First-principles data

| crystal | space group | system | theory | remark | volume [Å³/atom] |
|---|---|---|---|---|---|
| CuAgCo6 | C2/m | - | HSE06 | doubtful: the cell isn't fully relaxed | 12.9 |
| Co2MnGe | Fm-3m | -1% (111) biaxial strain | SevenNet-0 (machine-learned potential) | - | 11.7 |